{"formula": "mercury tin sulfide (HgSnS)", "sg": "P3m1", "case": "(11-20) facet, 9.9 Å film", "xc": "r2SCAN", "ionization potential [eV]": 4.91}